{"formula": "SnGa₄Sb₂Te", "sg": "I4̄2m, tetragonal", "xc": "Boltzmann equation in r2SCAN+rVV10", "ratio of coherence conductivity κc to total lattice thermal conductivity κL at room temperature (BTE with the r2SCAN functional) [%]": 1.04, "maximum-to-minimum directional phonon thermal conductivity ratio at room temperature from vdW-corrected r²SCAN": 1.12, "lattice thermal conductivity along the least conductive direction at room temperature (dispersion-corrected r2SCAN) [W/m·K]": 13.33, "r2SCAN+vdW average phonon linewidth-to-frequency ratio at room temperature [%]": 0.7, "isotropic average of the lattice thermal conductivity tensor at room temperature (Boltzmann transport, r2SCAN meta-GGA) [W/m·K]": 14.38}